DFT results

Q: What does PBE0-D3(BJ)//ωB97X-D3(BJ) give for the gas-phase dissociative electron attachment e⁻ + ZrCl(NMe2) → ZrCl⁻ + NMe2 (remark: not checked against measurements; a ground state's spin is unsure)?
A: The thermochemical threshold at 0 K is 2.96 eV.

Task: estimate the RPBE result for a single Ru atom adsorbed on Ta(100) (remark: the same calculation in r2SCAN+rVV10 missed its lab check on barriers).
Answer: ΔE_hop, easy direction 1.869 eV and Ea (exchange mechanism, adatom with surface atom) 2.223 eV

Q: What does r2SCAN+rVV10//rev-vdW-DF2 give for the reaction NH* → H* + N* on Al/Co-terminated CoAl(110) (remark: the same calculation in rev-vdW-DF2 missed its lab check; the slab's lower magnetic state isn't used)?
A: The forward barrier Ea,fwd, referenced to the adsorbed reactant is 1.47 eV.

Task: estimate the r2SCAN+rVV10 result for a freestanding MgO thin film with (100) surfaces and 8 cation layers derived from the Fm-3m rocksalt structure (4 adsorbed HF per face in a 2×2 cell (35 Å²)) (remark: not checked against measurements; it may have no barrier to the lower form; sensitive to the arrangement of H; only metastable).
Answer: percentage change from bulk in the separation of cation layers 7 and 8 (labelled from the surface whose vacuum level is higher) 17.8 %